First-principles data

According to r²SCAN+SOC, the LaSeCl (100) surface [#62] (7.5 Å film) has an ionization potential (IP) of 5.86 eV. According to HSE06+D3, a 2D slab of ScBiTe3 [#160] (2 layers) (remark: doubtful) has an ionization potential (IP) of 5.54 eV. At the HISS+SOC level, the Cu2BaSe2 (11-20) surface [#164] (4.2 Å film) shows an ionization potential (IP) of 4.17 eV. At the r²SCAN+D3(BJ) level, the (110) surface of Sr3Al2Ge4 [C2/m] (7.9 Å film) shows an ionization potential (IP) of 2.93 eV. At the DFT-LDA level, the (10-10) surface of MgAgCl3 [P-31m] (17.0 Å film) shows an ionization potential (IP) of 7.37 eV. According to r2SCAN meta-GGA, a 2D slab of Mo4WS4Se6 (remark: doubtful) has an ionization potential (IP) of 5.87 eV. According to r2SCAN meta-GGA, the InSb3Se6 (010) surface [#11] (4.1 Å film) has an ionization potential (IP) of 5.23 eV. At the HSE06 hybrid DFT level, the SnGeO4 (001) surface [#12] (14.8 Å film) shows an ionization potential (IP) of 9.49 eV. According to N12, a 2D slab of YFBr2 [#194] (3 layers) has an ionization potential (IP) of 7.28 eV. At the DFT (PBEsol) level, a 2D slab of Al2Mg2Se5 [#164] (2 layers) shows an ionization potential (IP) of 4.77 eV. At the DFT-LDA level, the (001) surface of chromium antimony trisulfide (CrSbS3) [#62] (12.5 Å film) shows an ionization potential (IP) of 4.90 eV. According to r²SCAN+D3(BJ), a sheet of CdCl2 [R-3m] (1 layer) has an ionization potential (IP) of 8.36 eV. According to DFT (PBEsol), a 2D slab of InSiS3 has an ionization potential (IP) of 5.99 eV. According to HSE06 hybrid DFT, the Ga5NP3As (11-20) surface [#160] (7.5 Å film) has an ionization potential (IP) of 5.73 eV. At the sX-LDA level, the (10-10) surface of In2S3 [R-3c] (3.8 Å film) shows an ionization potential (IP) of 7.01 eV. According to DFT (PBEsol), the CdCa2As2 (100) surface [#36] (8.6 Å film) has an ionization potential (IP) of 4.09 eV. According to r²SCAN+rVV10, the SnPb4Se2Te3 (010) surface [#8] (4.4 Å film) has an ionization potential (IP) of 4.94 eV. At the r2SCAN meta-GGA level, the Zn3HgSTe3 (010) surface [#38] (17.0 Å film) shows an ionization potential (IP) of 5.43 eV. At the HSE06 hybrid DFT level, the (10-10) surface of Rb2AuCl [R-3m] (5.4 Å film) shows an ionization potential (IP) of 4.67 eV. At the rev-vdW-DF2 level, a 2D slab of PdSeICl [#2] (2 layers) (remark: doubtful: the cells may differ in a second way, such as a distortion that only some of them made, so their differences needn't come from the stated change) shows an ionization potential (IP) of 5.97 eV. At the DFT (PBEsol) level, the (100) surface of Na2InGaSe4 [I-4] (6.7 Å film) shows an ionization potential (IP) of 5.42 eV. According to HISS+SOC, the (11-20) surface of MgCd2SSe2 [P3m1] (3.9 Å film) has an ionization potential (IP) of 6.79 eV. At the SOGGA level, the (001) surface of caesium ozonide (CsO3) [#14] (7.7 Å film) shows an ionization potential (IP) of 3.86 eV. According to DFT-LDA, the (100) surface of silyl rubidium (RbSiH3) [#11] (13.8 Å film) has an ionization potential (IP) of 4.64 eV.